DFT results

We ran BEEF-vdW on tetragonal Ga3La2Ca (space group No. 123) ([001] axis strained uniaxially by -1.2%) and found that its volume is 26.5 Å³ per atom.
When Mg3TaN3 (space group Cmcm) (+1% biaxial strain in the (100) plane) is calculated with r²SCAN+SOC, the volume is 13.2 Å³ per atom.